Computed values

Calculations on NaTl2AlF6 in Fm-3m, cubic with HSE06 yield a formation enthalpy of -2.84 eV per atom.
With r²SCAN+rVV10, we obtain for MgGaSe2Br in P63mc, hexagonal a formation enthalpy of -1.15 eV per atom.
Calculations on TaCCl in Pmmn, orthorhombic (spin-unpolarized) with r²SCAN+rVV10 yield a formation enthalpy of -0.79 eV per atom.
With r2SCAN, we obtain for HfCoB4 in Cmmm a formation enthalpy of -0.61 eV per atom.